clean m-HfO<sub>2</sub>(-111), reaction TiCl4 → TiCl3* + Cl* (dissociative adsorption), 1.31 nm² supercell
functional: RPBE//r2SCAN+rVV10
remark: r2SCAN+rVV10 missed its lab check on barriers
barrier height ΔE‡ referenced to the adsorbed reactant state: 0.52 eV
ΔE<sub>TS</sub> (vs. separated reactants): -0.43 eV
reverse barrier height: 0.20 eV

dried amorphous SiO2, with strained, exposed Si and 1.4 free OH per nm², surface Si atom (bonded to 4 O, and to Co of the adsorbate; 1.5 Å below the adsorbate-free surface's top heavy atom) beside intact adsorbed CoCp(CO)2, coverage 0.69 per nm²
functional: PBEsol ΔSCF on r2SCAN+rVV10 geometries
remark: its lab check passed, but had no case like this; one small patch, and a learned potential made the glass; the surface is metastable, as it has a lower form; at best metastable, as a reacted form is lower
binding energy E<sub>b</sub> of the silicon 2p3/2 level with respect to the vacuum level of the surface without adsorbates (calibrated to one measured line): 108.71 eV
Si 2p3/2 relative binding energy (substrate line set to zero): 0.14 eV